Computed values

- Rb3Pa2UAs6 (space group C2/m): r²SCAN+rVV10 shifted to the HSE06 gap direct absorption onset at α = 10 μm⁻¹ 1.96 eV